formula  symmetry  case  method  remark  result
tetragonal Sr$_2$Pb$_3$  No. 127  crystal structure from r2SCAN  LAK + Boltzmann transport with a constant mean free path  the same calculation in r2SCAN missed its lab check  apparent carrier density from the size of the mean Hall coefficient at 295 K 1.44 ×10²² cm⁻³; Hall mobility at 295 K per nm of mean free path 2.02 cm²/(V s)
Lu5Si3  P63/mcm  r2SCAN structure  r2SCAN + spin-orbit coupling + Boltzmann transport with a constant mean free path  the same calculation in r2SCAN missed its lab check  apparent carrier density from the size of the mean Hall coefficient at 295 K 0.492 ×10²² cm⁻³; Hall mobility at 295 K per nm of mean free path 3.40 cm²/(V s)
Cu2SnTe3  Imm2  r2SCAN structure, axes a < c < b  r2SCAN + spin-orbit coupling + Boltzmann transport with a constant mean free path  the same calculation in r2SCAN missed its lab check; without dispersion, so weakly bound layers or chains may lie too far apart; its Fermi surface is small, so slight doping could change this greatly; it has a gap, or nearly one, in some functional, so may be no metal; so anisotropic that a polycrystal's value can lie far from the mean  apparent carrier density from the size of the mean Hall coefficient at 295 K 0.118 ×10²² cm⁻³; Hall mobility at 295 K per nm of mean free path 2.35 cm²/(V s)
Li2AgAl  F-43m  r2SCAN structure  HSE06 + Boltzmann transport with a constant mean free path  the same calculation in r2SCAN missed its lab check  apparent carrier density from the size of the mean Hall coefficient at 295 K 10.1 ×10²² cm⁻³; Hall mobility at 295 K per nm of mean free path 0.695 cm²/(V s)
Pd5TlSe  P4/mmm  r2SCAN structure  PBEsol + Boltzmann transport with a constant mean free path  the same calculation in r2SCAN missed its lab check  apparent carrier density from the size of the mean Hall coefficient at 295 K 2.24 ×10²² cm⁻³; Hall mobility at 295 K per nm of mean free path 1.48 cm²/(V s)
monoclinic Pt$_5$P$_2$  No. 15  r2SCAN-optimized geometry with lattice parameters b < c < a  LAK + Boltzmann transport with a constant mean free path  the same calculation in r2SCAN missed its lab check  apparent carrier density from the size of the mean Hall coefficient at 295 K 10.2 ×10²² cm⁻³; Hall mobility at 295 K per nm of mean free path 0.342 cm²/(V s)
C40 VSi$_2$  No. 180  crystal structure from r2SCAN  r2SCAN + Boltzmann transport with a constant mean free path  this method missed its lab check; the bands' parts of the mean Hall coefficient nearly cancel, so unequal scattering could change even its sign  apparent carrier density from the size of the mean Hall coefficient at 295 K 13.3 ×10²² cm⁻³; Hall mobility at 295 K per nm of mean free path 0.267 cm²/(V s)
Heusler Pd2ZrAl  Fm-3m  r2SCAN structure  PBEsol + Boltzmann transport with a constant mean free path  the same calculation in r2SCAN missed its lab check; the lattice has imaginary phonons at 295 K in one or more functionals  apparent carrier density from the size of the mean Hall coefficient at 295 K 61.8 ×10²² cm⁻³; Hall mobility at 295 K per nm of mean free path 0.0917 cm²/(V s)
beta-Ta$_2$H  -  relaxed using the r2SCAN functional, a the shortest axis and c the longest  PBEsol + Boltzmann transport with a constant mean free path  the same calculation in r2SCAN missed its lab check  apparent carrier density from the size of the mean Hall coefficient at 295 K 3.62 ×10²² cm⁻³; Hall mobility at 295 K per nm of mean free path 1.95 cm²/(V s)
tetragonal Lu$_2$Cu$_2$In  No. 127  crystal structure from r2SCAN  LAK + Boltzmann transport with a constant mean free path  the same calculation in r2SCAN missed its lab check; so anisotropic that a polycrystal's value can lie far from the mean  apparent carrier density from the size of the mean Hall coefficient at 295 K 3.77 ×10²² cm⁻³; Hall mobility at 295 K per nm of mean free path 1.33 cm²/(V s)
monoclinic CaCu$_2$Sn$_2$  No. 12  r2SCAN-optimized geometry with lattice parameters b < c < a  r2SCAN + Boltzmann transport with a constant mean free path  this method missed its lab check  apparent carrier density from the size of the mean Hall coefficient at 295 K 2.71 ×10²² cm⁻³; Hall mobility at 295 K per nm of mean free path 1.54 cm²/(V s)
hexagonal TaGe$_2$  No. 180  crystal structure from r2SCAN  r2SCAN + spin-orbit coupling + Boltzmann transport with a constant mean free path  the same calculation in r2SCAN missed its lab check  apparent carrier density from the size of the mean Hall coefficient at 295 K 1.50 ×10²² cm⁻³; Hall mobility at 295 K per nm of mean free path 2.31 cm²/(V s)
Ti3Rh5  Pbam  r2SCAN structure, axes c < a < b  HSE06 + Boltzmann transport with a constant mean free path  the same calculation in r2SCAN missed its lab check  apparent carrier density from the size of the mean Hall coefficient at 295 K 1.39 ×10²² cm⁻³; Hall mobility at 295 K per nm of mean free path 2.36 cm²/(V s)
monoclinic NbSe$_3$  No. 11  after r2SCAN structural relaxation, unit cell with b < a < c  r2SCAN + Boltzmann transport with a constant mean free path  this method missed its lab check; without dispersion, so weakly bound layers or chains may lie too far apart; so anisotropic that a polycrystal's value can lie far from the mean; numerically unsure, as it hardly conducts in one direction  apparent carrier density from the size of the mean Hall coefficient at 295 K 0.0986 ×10²² cm⁻³
rhombohedral SrNi$_{12}$B$_6$  No. 166  crystal structure from r2SCAN  r2SCAN + Boltzmann transport with a constant mean free path  this method missed its lab check; the bands' parts of the mean Hall coefficient nearly cancel, so unequal scattering could change even its sign  apparent carrier density from the size of the mean Hall coefficient at 295 K 6.04 ×10²² cm⁻³; Hall mobility at 295 K per nm of mean free path 0.726 cm²/(V s)
orthorhombic WGe$_2$  No. 62  after r2SCAN structural relaxation, unit cell with b < a < c  LAK + Boltzmann transport with a constant mean free path  the same calculation in r2SCAN missed its lab check  apparent carrier density from the size of the mean Hall coefficient at 295 K 0.698 ×10²² cm⁻³; Hall mobility at 295 K per nm of mean free path 1.11 cm²/(V s)
cubic perovskite BaNbO$_3$  -  crystal structure from r2SCAN  PBEsol + Boltzmann transport with a constant mean free path  the same calculation in r2SCAN missed its lab check  apparent carrier density from the size of the mean Hall coefficient at 295 K 1.93 ×10²² cm⁻³; Hall mobility at 295 K per nm of mean free path 2.11 cm²/(V s)
cubic ordered Mg$_{0.5}$Zn$_{0.5}$Ag  No. 225  crystal structure from r2SCAN  HSE06 + Boltzmann transport with a constant mean free path  the same calculation in r2SCAN missed its lab check  apparent carrier density from the size of the mean Hall coefficient at 295 K 11.2 ×10²² cm⁻³; Hall mobility at 295 K per nm of mean free path 0.634 cm²/(V s)
hexagonal LaPdTl  No. 189  crystal structure from r2SCAN  LAK + Boltzmann transport with a constant mean free path  the same calculation in r2SCAN missed its lab check; so anisotropic that a polycrystal's value can lie far from the mean  apparent carrier density from the size of the mean Hall coefficient at 295 K 1.31 ×10²² cm⁻³; Hall mobility at 295 K per nm of mean free path 2.48 cm²/(V s)
rhombohedral Li$_2$AgGe  No. 166  crystal structure from r2SCAN  PBEsol + Boltzmann transport with a constant mean free path  the same calculation in r2SCAN missed its lab check; so anisotropic that a polycrystal's value can lie far from the mean  apparent carrier density from the size of the mean Hall coefficient at 295 K 1.64 ×10²² cm⁻³; Hall mobility at 295 K per nm of mean free path 1.68 cm²/(V s)
orthorhombic ZrBi$_2$  No. 58  r²SCAN geometry, c < a < b setting  r2SCAN + spin-orbit coupling + Boltzmann transport with a constant mean free path  the same calculation in r2SCAN missed its lab check; without dispersion, so weakly bound layers or chains may lie too far apart; the mean Hall coefficient's sign depends on the scattering that is assumed; so anisotropic that a polycrystal's value can lie far from the mean  apparent carrier density from the size of the mean Hall coefficient at 295 K 0.448 ×10²² cm⁻³; Hall mobility at 295 K per nm of mean free path 1.47 cm²/(V s)
anti-CdI2-type Ag$_2$F  -  crystal structure from r2SCAN  r2SCAN + spin-orbit coupling + Boltzmann transport with a constant mean free path  the same calculation in r2SCAN missed its lab check; so anisotropic that a polycrystal's value can lie far from the mean  apparent carrier density from the size of the mean Hall coefficient at 295 K 3.19 ×10²² cm⁻³; Hall mobility at 295 K per nm of mean free path 0.833 cm²/(V s)
hexagonal Pt$_3$Tl$_2$  No. 194  crystal structure from r2SCAN  r2SCAN + spin-orbit coupling + Boltzmann transport with a constant mean free path  the same calculation in r2SCAN missed its lab check; the mean Hall coefficient's sign depends on the scattering that is assumed  apparent carrier density from the size of the mean Hall coefficient at 295 K 0.808 ×10²² cm⁻³; Hall mobility at 295 K per nm of mean free path 0.750 cm²/(V s)
orthorhombic LiCa$_2$Si$_3$  No. 58  r²SCAN geometry, c < a < b setting  r2SCAN + Boltzmann transport with a constant mean free path  this method missed its lab check; so anisotropic that a polycrystal's value can lie far from the mean; numerically unsure, as it hardly conducts in one direction  apparent carrier density from the size of the mean Hall coefficient at 295 K 0.604 ×10²² cm⁻³
monoclinic Ca$_5$Au$_2$  No. 15  r2SCAN-optimized geometry with lattice parameters b < c < a  LAK + Boltzmann transport with a constant mean free path  the same calculation in r2SCAN missed its lab check; the mean Hall coefficient's sign depends on the scattering that is assumed  apparent carrier density from the size of the mean Hall coefficient at 295 K 13.4 ×10²² cm⁻³; Hall mobility at 295 K per nm of mean free path 0.217 cm²/(V s)
rhombohedral NaSnS$_2$  No. 166  crystal structure from r2SCAN  PBEsol + Boltzmann transport with a constant mean free path  the same calculation in r2SCAN missed its lab check; the lattice has imaginary phonons at 295 K in one or more functionals; so anisotropic that a polycrystal's value can lie far from the mean  apparent carrier density from the size of the mean Hall coefficient at 295 K 5.01 ×10²² cm⁻³; Hall mobility at 295 K per nm of mean free path 0.622 cm²/(V s)
Mo3Pt2N  P4132  r2SCAN structure  r2SCAN + spin-orbit coupling + Boltzmann transport with a constant mean free path  the same calculation in r2SCAN missed its lab check  apparent carrier density from the size of the mean Hall coefficient at 295 K 1.31 ×10²² cm⁻³; Hall mobility at 295 K per nm of mean free path 0.676 cm²/(V s)
hexagonal SrCu  No. 194  crystal structure from r2SCAN  r2SCAN + Boltzmann transport with a constant mean free path  this method missed its lab check; without dispersion, so weakly bound layers or chains may lie too far apart; the bands' parts of the mean Hall coefficient nearly cancel, so unequal scattering could change even its sign  apparent carrier density from the size of the mean Hall coefficient at 295 K 3.41 ×10²² cm⁻³; Hall mobility at 295 K per nm of mean free path 0.926 cm²/(V s)
orthorhombic SrAg  No. 62  r2SCAN-optimized geometry with lattice parameters b < c < a  r2SCAN + Boltzmann transport with a constant mean free path  this method missed its lab check; the bands' parts of the mean Hall coefficient nearly cancel, so unequal scattering could change even its sign  apparent carrier density from the size of the mean Hall coefficient at 295 K 8.37 ×10²² cm⁻³; Hall mobility at 295 K per nm of mean free path 0.340 cm²/(V s)
WC-type ZrTe  -  crystal structure from r2SCAN  PBEsol + Boltzmann transport with a constant mean free path  the same calculation in r2SCAN missed its lab check; its Fermi surface is small, so slight doping could change this greatly  apparent carrier density from the size of the mean Hall coefficient at 295 K 0.0422 ×10²² cm⁻³; Hall mobility at 295 K per nm of mean free path 8.85 cm²/(V s)
B2 AuZn  No. 221  crystal structure from r2SCAN  PBEsol + Boltzmann transport with a constant mean free path  the same calculation in r2SCAN missed its lab check; the lattice has imaginary phonons at 295 K in one or more functionals  apparent carrier density from the size of the mean Hall coefficient at 295 K 14.9 ×10²² cm⁻³; Hall mobility at 295 K per nm of mean free path 0.509 cm²/(V s)
orthorhombic CaNiGa$_2$  No. 63  at the r2SCAN equilibrium geometry, lattice constants ordered a < c < b  r2SCAN + spin-orbit coupling + Boltzmann transport with a constant mean free path  the same calculation in r2SCAN missed its lab check  apparent carrier density from the size of the mean Hall coefficient at 295 K 13.7 ×10²² cm⁻³; Hall mobility at 295 K per nm of mean free path 0.357 cm²/(V s)